Calculated properties

formula; symmetry; system; theory; remark; net magnetic moment [μB/atom]; lab value
TiAlV2Pd12; I4/mmm; -; PBEsol+SOC; -; 0.10; -
CuMnPO5; P-1; -; HLE16; -; 0.12; -
Mo2IrO6; P-3m1; at 7.5 GPa; SCAN; not the ground state; 0.43; -
Fe5Co2Ni; P42/mmc; -; PBEsol; -; 2.17; -
CoCr2Se4; C2/m; -1.5% biaxial strain in the (001) plane; LDA; -; 0.60; -
Ca2Ti2As2OCl2; I4/mmm; +0.75% biaxial strain in the (001) plane; r2SCAN; -; 0.16; -
MnPt5Sb; P4/mmm; on the lattice of MnCu5Sb; r2SCAN; -; 0.63; -
awaruite (Ni3Fe); -; -; MS2; -; 1.32; saturation moment per atom = 1.2 μB (Cu3Au type, ordered, approximate)
MnCN2; P63/mmc; -; LDA; not the ground state; 1.23; -
Na3ReH6; Fm-3m; -; SCAN+rVV10; -; 0.20; -
Ti2Ag3; I4/mmm; -; PBEsol; -; 0.26; -
CsRb2MnO4; I-4; -; PBEsol+SOC; -; 0.25; -